Simulation summary

ordered Mg0.5Cd0.5TiO3 (R3)
functional: DFT (PBEsol)
total (electronic + ionic) dielectric constant: 27.6

BiSb3Se2Te4 (Cm), neutral Te interstitial (Te_i), 30-atom cell, from the pure elements
functional: PBE+D3(BJ)
E_f: 2.02 eV